First-principles data

NaLi5Cl3Br3 (space group P1); PET-OMAD-S (machine-learned potential); aggregate shear-wave velocity V_S: 1.510 km s⁻¹; θ_D from elastic constants: 177.0 K
Lu4Te3S3 (space group Pm); DFT-PBEsol; aggregate shear-wave velocity V_S: 1.746 km s⁻¹; θ_D from elastic constants: 191.0 K
Ga3AlPBi2As (space group Pmm2); PET-MAD-S 1.6 (machine-learned potential); aggregate shear-wave velocity V_S: 2.306 km s⁻¹; θ_D from elastic constants: 255.9 K
BaCaTi2O6 (space group R3); MACE-MPA-0 (machine-learned potential); aggregate shear-wave velocity V_S: 3.415 km s⁻¹; θ_D from elastic constants: 476.9 K
SnPtS4 (space group Imma); DFT-r2SCAN; aggregate shear-wave velocity V_S: 2.415 km s⁻¹; θ_D from elastic constants: 283.4 K
Rh3Cu6InSn2 (space group C2/m); MACE-MPA-0 (machine-learned potential); aggregate shear-wave velocity V_S: 2.396 km s⁻¹; θ_D from elastic constants: 327.2 K
AlB3P2Sb2 (space group Cmm2); DFT-PBEsol; aggregate shear-wave velocity V_S: 3.846 km s⁻¹; θ_D from elastic constants: 495.6 K
Ca3S2Se (space group Immm); DFT-PBEsol; aggregate shear-wave velocity V_S: 3.544 km s⁻¹; θ_D from elastic constants: 408.4 K
RbSnH (space group P2_1/m); DFT-PBEsol; aggregate shear-wave velocity V_S: 1.441 km s⁻¹; θ_D from elastic constants: 154.9 K
Ta2FeZn3 (space group R-3m); DFT-PBEsol (remark: not the ground state); aggregate shear-wave velocity V_S: 2.823 km s⁻¹; θ_D from elastic constants: 388.9 K
KInS (space group P2_1/m); DFT-PBEsol; aggregate shear-wave velocity V_S: 1.839 km s⁻¹; θ_D from elastic constants: 197.7 K
TaNb5C3 (space group Cm); PET-OMAD-S (machine-learned potential); aggregate shear-wave velocity V_S: 3.405 km s⁻¹; θ_D from elastic constants: 472.6 K